According to r²SCAN+rVV10, the (001) surface of lutetium indium selenide Lu3InSe6 (#12) has an ionization potential (IP) of 5.49 eV.
At the r²SCAN+rVV10 level, the (0001) surface of thallium scandium telluride TlScTe2 (#166) shows an ionization potential (IP) of 3.58 eV.
At the r²SCAN+rVV10 level, the (001) surface of potassium tantalum nitride KTaN2 (#129) shows an ionization potential (IP) of 3.00 eV.
According to r²SCAN, the (100) surface of rock-salt ScN (Fm-3m) has an ionization potential (IP) of 3.69 eV.
At the r²SCAN level, a (110)-oriented cubic perovskite cesium lead fluoride surface shows an ionization potential (IP) of 5.05 eV.
According to r²SCAN+rVV10, the (100) surface of cesium yttrium arsenide Cs3YAs2 (#72) has an ionization potential (IP) of 1.74 eV.
At the r²SCAN level, a (110)-oriented inverse perovskite Ca3PbO surface shows an ionization potential (IP) of 1.90 eV.
At the r²SCAN+rVV10 level, the (001) surface of Ba3BiAlO3 (P21/m) shows an ionization potential (IP) of 3.41 eV.
According to r²SCAN+rVV10, the (001) surface of cesium palladium platinum oxide Cs2PdPt2O4 (#12) has an ionization potential (IP) of 1.86 eV.
At the r²SCAN+rVV10 level, the (001) surface of cesium platinum gold sulfide CsPt2AuS4 (#65) shows an ionization potential (IP) of 4.33 eV.
According to rev-vdW-DF2, the (0001) surface of K2HfI6 (P-3) has an ionization potential (IP) of 6.24 eV.
At the r²SCAN+rVV10 level, the (0001) surface of cesium yttrium zinc selenide CsYZn2Se4 (#164) shows an ionization potential (IP) of 1.34 eV.
At the r²SCAN level, a (10-14)-oriented calcite-type gallium borate surface shows an ionization potential (IP) of 7.77 eV.
At the r²SCAN+rVV10 level, the (103) surface of lanthanum oxytelluride (La2O2Te) (#139) shows an ionization potential (IP) of 3.69 eV.
At the r²SCAN+rVV10 level, the (100) surface of ThRhSb (F-43m) shows an ionization potential (IP) of 3.59 eV.
At the r²SCAN+rVV10 level, the (0001) surface of potassium thorium phosphide K2ThP2 (#164) shows an ionization potential (IP) of 1.49 eV.